At the RPBE//rev-vdW-DF2 level, the reaction Ru(Me-amd)2(CO)2* → Ru(Me-amd)(CO)2* + Me-amd* on Al-terminated RuAl(100) precovered with 1.9 Me-amd per nm² (1.61 nm² cell, Me-amd: N,N'-dimethylacetamidinate) (remark: any barrier to entering the layer is left out; DFT didn't follow the whole path) shows an apparent activation energy relative to the gas-phase reactant of 1.85 eV.

According to r2SCAN meta-GGA, B at the coincidence interface of Mo(110) with β-Si3N4(0001) (most stable site, one solute atom per 1.05 nm², matched at 15:2 surface cells, rotated by 19.5°, Si3N4 strained by 3.6% and 1.5%) (remark: an idealized interface, with no sites tried inside the Si3N4) has a minimum B-Mo distance from the solute of 2.07 Å and a Bader partial charge of the B impurity atom of -1.07 e.

According to LAK on r2SCAN geometries, an In atom (neighbours O at 2.10, 2.10, 2.13, 2.21 and 2.33 Å; nearest metal In at 2.99 Å; 1.94 Å from the defect) at an O vacancy with one H 3.0 Å away (charge 0; as H on metal; the missing O was bonded to 2 In, 1 Ga and 1 Zn; the metals nearest to the vacant site are In at 1.9 Å, In at 2.0 Å, In at 2.6 Å, In at 2.9 Å and In at 3.4 Å) in amorphous oxide with a metal composition of In:Ga:Zn = 2:3:1 (remark: not checked against measurements; a learned potential made the glass; the structure isn't a minimum in HSE06; the isotropic part lacks core polarization; this form is never the stable one in HSE06) has an A_iso(¹¹⁵In) of 889 MHz, a ¹¹⁵In hyperfine coupling tensor principal component (smallest in magnitude) of 836 MHz, a ¹¹⁵In HFCC (intermediate-magnitude principal component) of 837 MHz and a ¹¹⁵In hyperfine coupling tensor principal component (largest in magnitude) of 993 MHz.

At the rev-vdW-DF2 level, outward diffusion of H at the Mo(111) surface (the most weakly bound atom of an adsorbed layer of 9.7 H atoms/nm² (5 per cell), with the others left on the surface, from its most stable site 2.15 to 4.3 Å deep to that up to 2.15 Å deep) (remark: not checked against measurements) shows an overall energy barrier without zero-point correction of 0.17 eV, a ΔZPE‡ of -0.04 eV and a pre-exp. factor (300 °C) of 1.1e+13 s⁻¹.

At the r2SCAN+rVV10 level, (Sc, P):Hf₀.₅Zr₀.₅O₂, antipolar orthorhombic Pbca, Sc/(all cations) = 6.25%, P/(all cations) = 6.25% (stress-free, one quasi-random Hf14Zr14Sc2P2O64 cell) shows an average AIM (Bader) charge of Sc of 2.13 e, an average AIM (Bader) charge of Hf of 2.73 e, an average AIM (Bader) charge of Zr of 2.69 e, an average AIM (Bader) charge of P of 3.84 e and an average AIM (Bader) charge of O of -1.37 e.

According to r2SCAN meta-GGA, V_O + N near the interface of a-HfO₂ on a-SiO₂ (5.5 Å into the amorphous HfO2 from interface 1) (remark: one site in one model; the passivant doesn't stay bonded at the defect; the defect moves or rebonds away from this site; includes a wider rearrangement of the stack; an unsure charge correction; the same calculation in HSE06 missed its lab check) has a (+5/+4) charge transition level above the VBM of amorphous HfO₂ of 1.01 eV.

At the HISS level, Li on Zn's site next to N on O's site in InGaZnO4 in P2/m (with its cations ordered, on the O site with 2 Ga + 2 Zn neighbours at a mean 1.99 Å, net spin 1 μB at charge +3 and 2 μB at charge +2, in a metastable form at charge +2) (remark: one charge is never the lowest (negative U); such values missed their lab check) shows an E_opt (vertical), electron photoionization to the conduction band from charge +2 of 2.55 eV and a vertical luminescence energy for valence-band hole capture, initial defect charge +2 of 1.50 eV.

According to PBEsol ΔSCF on r2SCAN+rVV10 geometries, a Cl atom (bonded to Hf; Cl-Hf 2.33 Å) of intact adsorbed HfCl4 on bare 4H-SiC(11-20) (coverage 0.93 per nm²) (remark: its lab check passed, but had no case like this) has a Cl 2p3/2 binding energy (referenced to the vacuum level of the adsorbate-free surface, calibrated to one measured line) of 204.51 eV.

According to PBEsol on r2SCAN geometries, an extra In atom in amorphous Ta2N (relaxed from the largest voids, mean over sites) (remark: not checked against measurements; a learned potential made the glass) has a solution energy relative to bulk In of 1.27 eV.

According to r2SCAN+rVV10//rev-vdW-DF2, CO adsorbed on Ni-terminated δ-Ni2Si(100) (axes b < a < c) precovered with 15.3 Si per nm² (1.05 nm² cell) (remark: the same calculation in rev-vdW-DF2 missed its lab check on clean surfaces; the surface itself rearranges) has a ΔE_ads (negative for stable adsorption) of -0.65 eV and a change in adsorption energy relative to the clean surface (positive = weaker binding) of 1.36 eV.

At the r2SCAN+rVV10 level, Pca2₁ Hf₀.₅Zr₀.₅O₂ with Ge on 6.25% and Ce on 6.25% of the cation sites (stress-free, one quasi-random Hf14Zr14Ge2Ce2O64 cell) shows a CN_eff(Ce) of 6.5, a mean Ce bond length of 2.251 Å, a CN_eff(O) of 3.2 and a mean O bond length of 2.117 Å.

According to r2SCAN meta-GGA, an O atom (bonded to 2 Ga and 1 Zn; 3.16 Å from the defect) at interstitial H (charge -1; as a hydroxyl; nearest metals Ga at 2.5 Å, Ga at 2.6 Å, Zn at 2.6 Å, Zn at 2.9 Å and Zn at 3.4 Å) in amorphous Ga-Zn oxide (Ga:Zn = 1:1) (remark: not checked against measurements; a learned potential made the glass; metals trap two of the electrons; includes a lasting rearrangement of the glass; without the cell's charged background, about 0.2 eV higher per unit of positive charge; with the core hole its sign may differ) has an initial-state ΔBE(O 1s) vs. the O mean in the defect-free film of 0.15 eV and a defect-induced initial-state shift in the O 1s binding energy of the same atom of -0.02 eV.